{"formula": "Ge(110) with a monolayer of H (one on each outermost Ge atom)", "case": "etch step (*Ge)(*GeH)2GeH + HCl(g) → (*Ge)(*GeH)2GeCl + H2(g) (HCl replacing H), 1.36 nm² cell", "xc": "r²SCAN+rVV10", "Ge-Cl distance at the transition state (a bond that the reaction forms) [Å]": 2.89, "H-H distance at the transition state (a bond that the reaction forms) [Å]": 0.87, "chlorine–hydrogen separation in the transition state for the bond that breaks [angstrom]": 1.77, "germanium–hydrogen separation in the transition state for the bond that breaks [angstrom]": 1.91, "ν_imag(TS) (lower bound) [cm-1]": 795}